Calculated properties

At the PBEsol level, Nb8MoC8 (space group P-31m) (wavelength: 633, thickness: 10) shows a lowest of the three principal plasma energies of 3.61 eV, a median-to-maximum ratio of the plasma frequencies along the three principal axes of 0.87, a power reflection coefficient at 633 nm of 59 %, a localised surface plasmon Q factor (−ε_1/ε_2) for 633 nm light of 0.23, a L* of 79 and a redness (a*) of 1.